According to PET-OMAD-S (machine-learned potential), SnHfO3 (space group R3m) has a K_0 of 128 GPa.
According to SevenNet-0 (machine-learned potential), NbZr2 (space group P6/mmm) has a minimum optical phonon frequency ω_min at the Γ point (imaginary modes negative) of -75.30 cm⁻¹.